## Ba2InSb2 [Cmc21]
r²SCAN+rVV10 results
reflectivity (450 nm): 41 %
reflectivity (550 nm): 37 %
reflectivity (633 nm): 33 %
reflectivity (650 nm): 33 %

## hexagonal HoGa3 [P6_3/mmc]
r2SCAN results
reflectivity (450 nm): 70 %
reflectivity (550 nm): 72 %
reflectivity (633 nm): 73 %
reflectivity (650 nm): 73 %

## tetragonal Sc2MgIn9 [P4/mmm]
r2SCAN results
reflectivity (450 nm): 68 %
reflectivity (550 nm): 75 %
reflectivity (633 nm): 77 %
reflectivity (650 nm): 77 %

## hexagonal MgTa2B6 [P6/mmm]
r2SCAN results
reflectivity (450 nm): 52 %
reflectivity (550 nm): 56 %
reflectivity (633 nm): 56 %
reflectivity (650 nm): 56 %

## orthorhombic Ti3AgN [Cmcm]
r2SCAN results
reflectivity (450 nm): 49 %
reflectivity (550 nm): 52 %
reflectivity (633 nm): 57 %
reflectivity (650 nm): 58 %

## TaZnGa [Amm2]
r2SCAN results
reflectivity (450 nm): 49 %
reflectivity (550 nm): 53 %
reflectivity (633 nm): 54 %
reflectivity (650 nm): 54 %

## tetragonal Hf2CrPd [P4/mmm]
r2SCAN results
reflectivity (450 nm): 48 %
reflectivity (550 nm): 52 %
reflectivity (633 nm): 55 %
reflectivity (650 nm): 55 %

## trigonal V6CrFe2 [P-3m1]
r2SCAN results
reflectivity (450 nm): 57 %
reflectivity (550 nm): 57 %
reflectivity (633 nm): 60 %
reflectivity (650 nm): 60 %

## orthorhombic BaCuBi2 [Cmcm]
r²SCAN+rVV10 results
reflectivity (450 nm): 44 %
reflectivity (550 nm): 42 %
reflectivity (633 nm): 46 %
reflectivity (650 nm): 47 %

## rhombohedral Hf2Fe3Ir [R-3m]
r2SCAN results
reflectivity (450 nm): 54 %
reflectivity (550 nm): 57 %
reflectivity (633 nm): 62 %
reflectivity (650 nm): 62 %

## trigonal TaGeSi [P3_212]
r2SCAN results
reflectivity (450 nm): 54 %
reflectivity (550 nm): 56 %
reflectivity (633 nm): 50 %
reflectivity (650 nm): 49 %

## tetragonal La2PdPt3Ga4 [P-4m2]
r2SCAN results
reflectivity (450 nm): 46 %
reflectivity (550 nm): 51 %
reflectivity (633 nm): 60 %
reflectivity (650 nm): 61 %

## monoclinic La8PdAg2 [C2/m]
r2SCAN results
reflectivity (450 nm): 58 %
reflectivity (550 nm): 67 %
reflectivity (633 nm): 69 %
reflectivity (650 nm): 68 %

## La2Pd3ZnSn4 [P-4m2]
r2SCAN results
reflectivity (450 nm): 45 %
reflectivity (550 nm): 49 %
reflectivity (633 nm): 53 %
reflectivity (650 nm): 53 %

## tetragonal TiMnNi2Ir2Al2 [P-4m2]
r2SCAN results
reflectivity (450 nm): 50 %
reflectivity (550 nm): 54 %
reflectivity (633 nm): 55 %
reflectivity (650 nm): 55 %

## monoclinic Sc6AsTe3Se2 [C2/m]
r2SCAN results
reflectivity (450 nm): 25 %
reflectivity (550 nm): 24 %
reflectivity (633 nm): 30 %
reflectivity (650 nm): 32 %

## Y3RhIr2In2Ge [Amm2]
r2SCAN results
reflectivity (450 nm): 51 %
reflectivity (550 nm): 46 %
reflectivity (633 nm): 49 %
reflectivity (650 nm): 51 %

## hexagonal Nb4AuB2S [P-6m2]
r2SCAN results
reflectivity (450 nm): 49 %
reflectivity (550 nm): 43 %
reflectivity (633 nm): 50 %
reflectivity (650 nm): 53 %

## Ni2TiSi [P63/mmc]
r2SCAN results
reflectivity (450 nm): 57 %
reflectivity (550 nm): 52 %
reflectivity (633 nm): 48 %
reflectivity (650 nm): 46 %

## tetragonal Sc2MgPd4Ga [P4/mmm]
r2SCAN results
reflectivity (450 nm): 34 %
reflectivity (550 nm): 41 %
reflectivity (633 nm): 47 %
reflectivity (650 nm): 51 %

## Zr2MoRu5B2 [P4/mbm]
r2SCAN results
reflectivity (450 nm): 57 %
reflectivity (550 nm): 57 %
reflectivity (633 nm): 58 %
reflectivity (650 nm): 59 %

## UFeSi [Pnma]
r2SCAN results
reflectivity (450 nm): 52 %
reflectivity (550 nm): 53 %
reflectivity (633 nm): 56 %
reflectivity (650 nm): 57 %

## monoclinic Au3SnSb [P2_1/m]
r²SCAN+rVV10 results
reflectivity (450 nm): 57 %
reflectivity (550 nm): 54 %
reflectivity (633 nm): 56 %
reflectivity (650 nm): 57 %

## monoclinic TcAl4 [Cm]
r2SCAN results
reflectivity (450 nm): 52 %
reflectivity (550 nm): 50 %
reflectivity (633 nm): 48 %
reflectivity (650 nm): 48 %